Compound & Symmetry & Case & Theory & Remark & Directional harmonic mean hole mass ⟨1/mh*⟩⁻¹ [m_e] \\
\hline
ordered MoTe1.75Se0.25 & Cm, #8 & -1.2% (100) biaxial strain & r2SCAN+rVV10 & doubtful & 0.801 \\
ordered Cd0.875Mg0.125Se0.125Te0.875 & R3m, #160 & - & PBEsol & - & 0.181 \\